Calculated properties

| Crystal | Space group | Theory | Remark | Result |
|---|---|---|---|---|
| AgCuAl6 | Fm-3m | LDA | doubtful | density of electronic states g(E) within roughly 0.2 eV on either side of the Fermi level 0.404 states/eV per atom |
| SrMg2P2 | No. 139 | SCAN | - | average volume per atom 22.5 Å³/atom |
| Ta4CN3 | No. 6 | rVV10 | - | average volume per atom 12.3 Å³/atom |
| WCo5 | No. 189 | r2SCAN | - | average volume per atom 11.3 Å³/atom |